DFT results

Formula & Space group & Case & Theory & Average nearest-neighbour interatomic distance [Å] & Extent of the slab's atomic coordinates along the surface normal [Å] & Closest atom–atom distance [Å] \\
\hline
RhCo4Ni2 & R3m & (11-20) surface, 6.4 Å film & PBE & 2.398 & 5.260 & 2.340 \\